First-principles data

Within r²SCAN, Hf3Ir (space group Pm-3n) is found to have a lattice parameter a of 5.339 Å, a ρ of 15.88 g/cc, a ⟨dNN⟩ of 2.748 Å and an average distance d_avg from Ir to the 12 nearest atoms of 2.985 Å.